Simulation summary

* Pb3Zn2Se5 (R3m), +1% biaxial strain in the (0001) plane: rVV10 average volume per atom 29 Å^3/atom
* Fr3OBr (P63/mmc): DFT (r2SCAN) average volume per atom 41 Å^3/atom